Calculated properties

orthorhombic Ag1 Ba1 Mg1 Zn2 (space group #44) was studied in r2SCAN, where its ρλ along the worst axis equals 17.0 ×10⁻¹⁶ Ω m².

Within r2SCAN, Sr2MgGa2 (space group C2/m) is found to have a ρλ along the worst axis of 39.8 ×10⁻¹⁶ Ω m².

La2AuAl7 (space group P4mm) was studied in r2SCAN, where its ρλ along the worst axis equals 50.0 ×10⁻¹⁶ Ω m².

orthorhombic Bi1 Mg14 Y1 (space group #38) was studied in r2SCAN, where its ρλ along the worst axis equals 30.6 ×10⁻¹⁶ Ω m².

trigonal Ca1 Cu2 Si2 Y1 (space group #164) was studied in r2SCAN, where its ρλ along the worst axis equals 830 ×10⁻¹⁶ Ω m².

Within r2SCAN, rhombohedral Ag2 Mg4 Pd1 (space group #166) is found to have a ρλ along the worst axis of 14.4 ×10⁻¹⁶ Ω m².

Within r2SCAN, VFe4Pd15 (space group P4/mmm) is found to have a ρλ along the worst axis of 39.9 ×10⁻¹⁶ Ω m² and a transport spin polarisation of 24 %.

monoclinic Au1 Ba8 Mg2 (space group #12) was studied in r2SCAN, where its ρλ along the worst axis equals 71.4 ×10⁻¹⁶ Ω m² and its transport spin polarisation equals 30 %.